DFT results

With r²SCAN, we obtain for the magnesium titanium oxide MgTi<sub>5</sub>O<sub>11</sub> (Pnma) a volume of 11.6 Å³/atom.